Calculated properties

Formula & Case & Method & Remark & Result \\
\hline
boron nitride (BN) & knocked-on boron atom, hexagonal BN structure, atom with 3 N neighbours, 192 atoms at 0 K, lattice from r2SCAN+rVV10, recoil direction [0.37 -1 0.63 0.62] (58° from a bond), passing 0.6 Å from the N atom 4.1 Å along the path, one run with a 39.1 eV recoil & HSE06 on r2SCAN geometries & not checked against measurements; run without spin, though a magnetic state lies lower & energy stored in the relaxed damage 17.10 eV \\
wet chemical oxidation of the Ge-Si bond in SiGe (cluster model Ge(OH)F2-SiH3) by aqueous H2O2 & 3 extra explicit H2O, [etchant] = 1 M, multistep oxidation pathway & PBE0-D3(BJ)/SMD//B3LYP-D4 & this method missed its lab check & Gibbs energy of the fourth intermediate relative to the separated reactants (with the bond broken and nothing in its place, 25 °C) -37.1 kJ/mol; Gibbs energy of the fifth transition state relative to the separated reactants (Ge-O forms, O-O breaks and 3 H transfers, 25 °C) 30.4 kJ/mol; Gibbs energy of the product complex relative to the separated reactants (25 °C) -410.8 kJ/mol \\
one O atom on free-standing graphene with a Stone-Wales defect & - & RPBE-D3(0) on r2SCAN+rVV10 geometries & barely checked against measurements & binding energy (at its deepest site, against the free atom, positive if bound) 3.35 eV; energy relative to ½ O2 (at its deepest site) -0.46 eV; energy relative to an adatom on the pristine sheet (at its deepest site) -1.53 eV \\
perovskite SrHfO3:Na,F (1 Na_Sr + 1 F_O per 8 f.u.) & cell relaxed to zero stress, most favorable configuration found, in space group Pm, pseudocubic coordinate system with a ≤ b ≤ c & PBEsol on r2SCAN+rVV10 geometries & not checked against measurements & mean Born effective charge of Sr along a 2.47 e; mean Born effective charge of Sr along b 2.47 e; mean Born effective charge of Sr along c 2.51 e; mean Born effective charge of Na along a 1.14 e; mean Born effective charge of Na along b 1.22 e; mean Born effective charge of Na along c 1.22 e \\